Within HSE06, Co₄Si (space group No. 87) (alternating spin-up and spin-down (001) planes) (remark: doubtful: it includes the strain energy of another functional's geometry) is found to have a relative energy (reference: run with ferromagnetic initial moments) of 381.8 meV per Co atom.